Calculated properties

[DFT (r2SCAN)] TiCoAl(001) slab (Cmcm), 4.0 Å slab: work function = 4.15 eV